Simulation summary

At the r2SCAN+rVV10 level, a parallel bilayer of InSe in AbbA BccB stacking (at +1% biaxial strain, sites lettered from the bottom, anions in capitals) (remark: not checked against measurements) shows a d_int (distance between the layers' facing atomic planes) of 3.104 Å, a potential step (top vacuum minus bottom vacuum) of 3.5 mV, a rigid-layer shear (C) mode frequency of 13.1 cm-1, a rigid-layer compressional mode frequency of 22.9 cm-1, a ⟨φ⟩_top − ⟨φ⟩_bottom (layer averages of the electrostatic potential at the atoms) of 2.7 mV and a bottom-to-top interlayer electron transfer Δn of 0.26 ×10¹² cm⁻². According to HSE06 ΔSCF on r2SCAN geometries, an O atom (neighbours Ga at 1.87 Å (which has 4 O), Zn at 1.91 Å (5 O), Zn at 2.15 Å (3 O), In at 2.37 Å (5 O); 3.12 Å from the defect) at an O vacancy holding one H (charge -1; as H on metal; the missing O was bonded to 2 In, 1 Ga and 1 Zn; nearest metals In at 2.1 Å, Zn at 2.1 Å, Ga at 2.1 Å, In at 2.2 Å and Zn at 3.3 Å) in amorphous 2:1:3 indium-gallium-zinc oxide (remark: not checked against measurements; a learned potential made the glass; metals trap two of the electrons, and in HSE06 such forms are almost never as stable as charge +1; includes a lasting rearrangement of the glass; without the cell's charged background, about 0.2 eV higher per unit of positive charge) has an O 1s binding energy relative to the average for oxygen in the defect-free film of 0.28 eV. At the hybrid DFT (HSE06) level, the chlorine-on-oxygen substitutional defect in InGaZnO4 (amorphous, 3 K/ps cooling) (on the oxygen site formerly bound to zinc at 2.02 and 2.10 Å and to indium at 2.07 and 2.12 Å) (remark: a learned potential made the glass; not checked against measurements; one site in one model; includes a lasting rearrangement of the glass) shows an O-vacancy filling reaction energy vs. ½Cl2 (q_empty = 0, q_filled = +1, EF at CBM, favorable below zero) of -1.36 eV and an O-vacancy filling reaction energy vs. ½Cl2 (q_empty = +2, q_filled = +1, EF at CBM, favorable below zero) of -1.78 eV. According to r2SCAN-D4//ωB97X-D3(BJ), CF3CO → CF3 + CO (gas phase) (parent molecule: trifluoroacetyl radical) (remark: not checked against measurements) has a bond dissociation energy at 0 K of 0.44 eV. According to DFT (r2SCAN), Hf0.5Zr0.5O2 in the monoclinic P21/c phase with cation-site fractions of 3.12% Al and 3.12% Sc and a compensating O-site vacancy fraction of 1.56% (zero pressure, one Hf15Zr15AlScO63 SQS) (remark: not checked against measurements) has an orientationally averaged ε∞ of 4.64. At the DFT (r2SCAN) level, F on O's site in amorphous In-Ga-Zn oxide (In:Ga:Zn = 2:1:1) (at an O site originally bonded to Ga at 1.86 Å, Ga at 1.90 Å, In at 2.05 Å) (remark: a learned potential made the glass; not checked against measurements; one site in one model) shows an O-vacancy filling reaction energy vs. ½F2 (q_empty = 0, q_filled = +1, EF at CBM, favorable below zero) of -4.74 eV and an O-vacancy filling reaction energy vs. ½F2 (q_empty = +2, q_filled = +1, EF at CBM, favorable below zero) of -4.20 eV. At the hybrid DFT (HSE06) level, interstitial Cu (Cu_i) in O4 Si1 Zr1 (space group I41/amd) (remark: this charge state isn't settled) shows a Cu–O nearest-neighbour bond length for charge -2 of 2.06 Å. At the DFT-PBEsol level, polar orthorhombic (Pca21) ZrO2 with La on 6.25% of the cation sites, Gd on 6.25% of the cation sites and compensating vacancies on 3.12% of the O sites (stress-free, one quasi-random Zr28La2Gd2O62 cell, single domain, axis 1 the long one and 3 along the polarization as counted from fluorite) (remark: not checked against measurements; the polar phase is strongly distorted) shows a piezoelectric stress coefficient e31 of 1.72 C m⁻², a piezoelectric stress coefficient e32 of -0.55 C m⁻², a piezoelectric stress coefficient e15 of 0.29 C m⁻² and a piezoelectric stress coefficient e24 of 1.05 C m⁻². At the r2SCAN+rVV10 level, GaN in the zinc blende structure with beryllium occupying 8.33% of the cation sites and oxygen 8.33% of the anion sites (zero pressure, one Ga44Be4N44O4 SQS) shows an average effective coordination number of O of 3.7 and an average bond distance of O to its bonded neighbors of 1.930 Å. According to LAK + Boltzmann transport with a constant mean free path, As2 Mo1 (space group C2/m) (r2SCAN-relaxed structure, b < c < a) (remark: the same calculation in r2SCAN missed its lab check; so anisotropic that a polycrystal's value can lie far from the mean) has an effective carrier density derived from the magnitude of the averaged Hall coefficient at 295 K of 4.69 ×10²² cm⁻³ and a ratio of Hall mobility to mean free path (in nm) at 295 K of 0.445 cm2/V·s. According to HSE06-D3(BJ)//r2SCAN+rVV10, the reaction [CH3O3S]* + HfCp(NMe2)3 → NMe2* + [CH3O3S]Hf(C5H5)(NMe2)2 (HfCp(NMe2)3 = (cyclopentadienyl)tris(dimethylamido)hafnium) at a full inhibitor layer of methanesulfonic acid (bound by MeSO3H + NH2* → CH3SO3* + NH3; 3.4 per nm²) on amorphous Si3N4 with 4.3 NH2 and 4.3 NH per nm² (1.16 nm² cell) (remark: not checked against measurements; from a constrained structure, not a true saddle; its edge-sharing tetrahedra may be unusually reactive; one patch of a glass that a learned potential made; the slab has a lower form) has a transition-state level, with the zero of energy at the separated reactants of 3.34 eV and a reaction barrier from the adsorbed state of 4.21 eV. According to LAK on r2SCAN geometries, a Zn atom (bonded to 4 O; 3.64 Å from the defect) at interstitial H (charge -1; as a hydroxyl; nearest metals Ga at 2.5 Å, Zn at 2.7 Å, In at 2.8 Å, Ga at 3.4 Å and Zn at 3.6 Å) in amorphous In-Ga-Zn oxide (In:Ga:Zn = 1:1:4) (remark: such values missed their lab check; a learned potential made the glass; metals trap two of the electrons, and in HSE06 such forms are almost never as stable as charge +1; includes a lasting rearrangement of the glass) has a ⁶⁷Zn quadrupolar coupling constant C_Q of -18.0 MHz. According to r2SCAN + harmonic transition-state theory, Si dangling bond back-bonded to two Si and one O near the interface of the HfO2/SiO2/Si(001) stack (0.5 Å into the Si from interface 4, the lower (001) face of Si against SiO2, total charge 0, reaction: Si-H + H′2 → Si-H′ + HH′) (remark: one path at one site in one model; only H's modes are counted; no tunnelling; the same calculation in HSE06 missed its lab check) has a reverse H/D kinetic isotope effect at 125 °C of 2.2 and a reverse H/D kinetic isotope effect at 400 °C of 2.1. According to PBEsol on r2SCAN geometries, Ge_Rh at the (110) APB in Al1 Rh1 (space group Pm-3m) (shift vector 1/2[1-11], laterally offset from the ideal fault structure) (remark: not checked against measurements) has a segregation energy at the site closest to the fault plane (negative = bound) of -1.363 eV. At the DD-PBE0 on HSE06 geometries level, the C–vacancy complex (C_O–V_O) in Hf1 O4 Zr1 (space group Pc) (polar orthorhombic phase, Hf and Zr in alternate (001) planes, charge +3, spin 1/2, on the O site with 1 Hf and 2 Zr at a mean 2.11 Å and the O site with 2 Hf and 1 Zr at a mean 2.11 Å, about C1 symmetry, nucleus: Zr with 6 O at 2.04 to 2.28 Å and 1 C at 2.27 Å, 2.27 Å from the atom with the most spin) shows a quadrupole interaction constant eQV_zz/h for zirconium-91 of -63.7 MHz and an integrated spin magnetization in the atom's Voronoi volume of 0.053 electrons. At the DFT (r2SCAN) level, an O atom (bonded to 4 Ga; to 3 Ga without the defect; 2.87 Å from the defect) at an O vacancy (charge +2; the missing O was bonded to 3 Ga; nearest metals Ga at 2.4 Å, Ga at 2.5 Å, Ga at 2.6 Å, Ga at 3.5 Å and Ga at 3.5 Å) in amorphous-phase Ga2O3 (remark: not checked against measurements; a learned potential made the glass; includes a lasting rearrangement of the glass; without the cell's charged background, about 0.2 eV higher per unit of positive charge; with the core hole its sign may differ) shows an O 1s BE shift (initial state only) vs. mean O BE of the defect-free film of 0.13 eV and an initial-state contribution to the O 1s binding energy shift, referenced to the same atom with no defect present of 0.22 eV. According to rev-vdW-DF2//r2SCAN+rVV10, the etch step (*O)2Si(CH3)2 + H2O(g) → (*O)Si(CH3)2(OH) + *OH (H2O breaking the Si-O back bond) on amorphous SiO2 surface bearing 4.1 Si-CH3 groups per square nanometer (1.45 nm² slab cell, reaction at the Si with starting bonds of 1.64 and 1.65 Å to O and 1.84 and 1.85 Å to C, of which the 1.64 Å one is cleaved) (remark: not checked against measurements; may include the release of crowding strain; one patch of a glass that a learned potential made; one site of one small amorphous model) has a reaction energy from separated reactants to product of -0.38 eV. At the r2SCAN + T-matrix and Boltzmann transport level, a Be-for-C substitution (Be_C) in 4H-SiC (4H structure, k site of the C sublattice, defect charge -2, 1e20 defects per cm³, phonon-carrier scattering excluded) (remark: this method missed its lab check on dopants that give free carriers; the change in the bonds probably reaches beyond the atoms calculated) shows an average defect scattering rate of 2 THz phonons from mass contrast alone of 0.00079 ns⁻¹, an average defect scattering rate of 3 THz phonons from mass contrast alone of 0.0040 ns⁻¹, an average defect scattering rate of 4 THz phonons from mass contrast alone of 0.013 ns⁻¹, an average defect scattering rate of 6 THz phonons from mass contrast alone of 0.070 ns⁻¹, an average defect scattering rate of 8 THz phonons from mass contrast alone of 0.27 ns⁻¹ and an average defect scattering rate of 12 THz phonons from mass contrast alone of 0.49 ns⁻¹. According to r2SCAN+rVV10, Zn+Ti co-substituted rocksalt GaN (cation-site fractions: 16.7% Zn, 16.7% Ti) (zero pressure, one Ga32Zn8Ti8N48 SQS) (remark: not checked against measurements) has a lattice constant a of 4.239 Å. At the RPBE on rescaled r2SCAN geometries level, a free-standing wire, 1.56 nm across and running along [111], of Al1 Ir1 (space group Pm-3m) (74-atom Al37Ir37 repeat unit, axial transport at 300 K) (remark: not checked against measurements; the k-mesh may miscount a channel) shows a conductance in the ballistic limit (Fermi energy shifted by -0.2 eV) of 7.28 G₀, a conductance in the ballistic limit (Fermi energy shifted by -0.1 eV) of 10.5 G₀, a conductance in the ballistic limit (Fermi energy shifted by +0.1 eV) of 8.32 G₀ and a conductance in the ballistic limit (Fermi energy shifted by +0.2 eV) of 7.70 G₀. At the HSE06 on r2SCAN+rVV10 geometries level, tetragonal (P42/nmc) Hf0.5Zr0.5O2 with Sc on 6.25% of the cation sites and compensating vacancies on 1.56% of the O sites (clamped to the polar phase's (111) plane at -2% biaxial strain, in its own lowest orientation, one quasi-random Hf15Zr15Sc2O63 cell) (remark: not checked against measurements; the tetragonal cell is distorted, and is tetragonal only on average) shows a highest occupied state relative to that of the polar Pca2_1 film (anion alignment) of -0.07 eV and an E_CBM − E_CBM(polar Pca21 film), aligned at the anions of 0.41 eV. According to r2SCAN+rVV10, the etch step (*Ge)(*GeH)(*Si)SiH + HF(g) → (*Ge)(*Si)SiHF + *GeH2 (HF breaking the Si-Ge dimer bond) on Si0.5Ge0.5(100) 2×1 with a single H bonded to each dimer atom (site with one Si atom initially bonded to one H (1.49 Å), one Si (2.36 Å) and two Ge (2.40, 2.45 Å), 1.22 nm² surface cell) (remark: not checked against measurements; one random arrangement of the alloy) has an E_ads before reaction (negative = bound) of -0.24 eV and a reaction energy from the separated reactants to the product of -1.19 eV. According to r2SCAN + T-matrix and Boltzmann transport, a Si-for-Ga substitution (Si_Ga) in zinc blende GaAs (q = +1, n_def = 1 × 10²⁰ cm⁻³, no scattering by free carriers) (remark: this method missed its lab check on dopants that give free carriers) has an average defect scattering rate of 0.5 THz phonons from mass contrast alone of 0.0038 ns⁻¹, an average defect scattering rate of 1 THz phonons from mass contrast alone of 0.070 ns⁻¹, an average defect scattering rate of 1.5 THz phonons from mass contrast alone of 0.46 ns⁻¹, an average defect scattering rate of 2 THz phonons from mass contrast alone of 2.9 ns⁻¹, an average defect scattering rate of 3 THz phonons from mass contrast alone of 20 ns⁻¹ and an average defect scattering rate of 4 THz phonons from mass contrast alone of 4.1 ns⁻¹. At the LC-ωPBE-D3(BJ)/SMD//B3LYP-D4 with no outer waters level, the aqueous conversion of [ZrCl(OH)2(H2O)3]⁺ (distorted octahedral, singlet) to [ZrCl(OH)2(H2O)5]⁺ (dodecahedral, singlet) (balanced by liquid water) (remark: not checked against measurements) shows a standard-state Gibbs free energy change (25 °C) of 38.4 kJ mol⁻¹. According to r2SCAN+rVV10, trimethoxy(propyl)silane adsorbed on amorphous WO3 with 4.1 OH per nm² (a model of tungsten's native oxide) (1.46 nm² cell) (remark: not checked against measurements; one patch of a glass that a learned potential made) has an E_ads of the molecule (negative = bound) of -1.26 eV. At the LAK level, B2 Co3 Zr1 (space group P6/mmm) (r2SCAN-relaxed structure) (remark: the lattice has imaginary phonons at 295 K in one or more functionals) shows a Fermi velocity averaged over the Fermi surface of 4.76 ×10⁵ m/s. According to LAK on r2SCAN geometries, an O atom (bonded to 1 In, 1 Ga and 2 Zn; 3.03 Å from the defect) at interstitial H (charge -1; as H on metal; nearest metals Ga at 1.6 Å, Zn at 2.0 Å, In at 2.7 Å, Zn at 3.0 Å and Zn at 3.3 Å) in amorphous In-Ga-Zn oxide (In:Ga:Zn = 4:2:3) (remark: such values missed their lab check; a learned potential made the glass; usually not the lowest form at this charge) has a ¹⁷O quadrupole coupling C_Q (eQV_zz/h) of -2.00 MHz. At the DFT-PBEsol level, the O vacancy in monoclinic HfO2 (space group P21/c) (3-fold O site, q = +2) (remark: a lower structure may have been missed; this charge state may not be the stable one) shows a d(vacancy–O) for the closest O of 2.16 Å, a hafnium–vacancy separation for the 2 closest hafnium atoms of 2.27 Å, a distance of the 3rd closest hafnium atom from the vacancy center of 2.29 Å, an O-to-vacancy distance d(O–vac) for the 2nd closest O atom of 2.38 Å and a distance of the 3rd closest oxygen atom from the vacancy center of 2.48 Å. At the PBEsol on rescaled r2SCAN geometries level, an unsupported 0.47-nm-thick nanosheet with (110) faces, made of Ta (space group Im-3m) (2 ML thick) shows a density of states at the Fermi level of 1.66 states/(eV atom). At the ωB97M-V//PBE0-D3(BJ) level, the gas-phase reaction Al(CH3)BrCl → AlBr + CH3Cl (remark: this method missed its lab check on main-group barriers; the program warned about an electronic state) shows an activation enthalpy ΔH‡ at 298 K, one step of 429.2 kJ mol⁻¹. At the optB88-vdW//r2SCAN+rVV10 level, the reaction HfCp(NMe2)3 → Hf(C5H5)(NMe2)2* + NMe2* (HfCp(NMe2)3 = (cyclopentadienyl)tris(dimethylamido)hafnium) at a full inhibitor layer of ethanol (bound by EtOH → C2H5O* + ½ H2; 6.7 per nm²), less one molecule per cell, on bare W(110) surface (cell footprint 1.48 nm²) (remark: not checked against measurements; a higher saddle may lie on the way; an unconfirmed saddle; its electronic state is in doubt; the reference layer relaxed to a lower form) shows a reaction barrier from the adsorbed state of 3.60 eV. According to r2SCAN+rVV10, the reaction O-H* + RuO4 → O* and (RuO4·H)* on TiN(111), with a full layer of O in the places of the next N, and H on one O in three (0.93 nm² cell) (remark: this method missed its lab check on barriers; includes a rearrangement of the surface) has a reaction barrier from the adsorbed state of 0.01 eV.